{"compound": "Cu3In2GaSe6", "space_group": "No. 5", "method": "HSE06 with spin-orbit coupling where it matters, at 300 K", "HSE06 hole DOS mass [mₑ]": 0.81}
{"compound": "Sc6N5", "space_group": "No. 12", "system": "neutral point defect V_N", "method": "r²SCAN with the RPA's correction", "RPA-corrected E_f(V_N) [eV]": 4.53}